Calculated properties

At the r2SCAN+rVV10 level, the (001) tetragonal Bi₂Sn₂Hg surface (No. 139) shows an E_surf of 0.21 J/m2.
According to r²SCAN, the (001) tetragonal ordered Mg₀.₅Cd₀.₅S surface (No. 115) has an E_surf of 0.69 J/m2.
At the r2SCAN+U level, monoclinic nickel metasilicate (No. 15) shows an E_form of -2.35 eV per atom.
At the r²SCAN level, hexagonal Ti₅Si₃N (No. 193) shows a mass density of 4.59 g/cm^3, an energy relative to competing phases of -22 meV atom⁻¹, a crystal binding energy relative to isolated atoms of 5.78 eV per atom and a N(EF) of 0.43 per eV per atom.